crystal & space group & case & theory & remark & result \\
\hline
OsSi & Pm-3m & neutral Os vacancy, 32-atom cell & PBEsol & - & DOS near E$_{F}$ (about ±0.4 eV) 0.262 states/eV per atom \\
BaZnAlSi$_{2}$ & #119 & neutral Ba-site vacancy, relative to the pure elements, supercell of 25 atoms & optPBE-vdW & doubtful: it includes the strain energy of another functional's geometry & E$_{form}$ 1.95 eV \\
Cr$_{2}$PdTe$_{6}$ & - & neutral Te-site vacancy in a sheet, relative to the pure elements, supercell of 36 atoms & r2SCAN+rVV10 & doubtful: it includes the strain energy of another functional's geometry & E$_{form}$ 1.45 eV \\
BaAuSbTe$_{3}$(010) & #11 & thickness t = 4.4 Å & vdW-DF2 & - & calculated minimum direct band gap 0.858 eV \\